Computed values

Calculations on CNH6F (R3m) (+0.5% biaxial strain in the (0001) plane) with r²SCAN+D3(BJ) yield a lowest Γ-point phonon frequency excluding acoustic modes (imaginary reported as negative) of 119.9 cm^-1.
Calculations on gittinsite (CaZrSi2O7) with GGA-PBEsol yield a lowest Γ-point phonon frequency excluding acoustic modes (imaginary reported as negative) of 82.81 cm^-1, an average ε∞ of 3.411 and a zero-frequency electronic refractive index (directional average) of 1.847. In experiments on it, the refractive index is 1.736 (gittinsite, at 589 nm).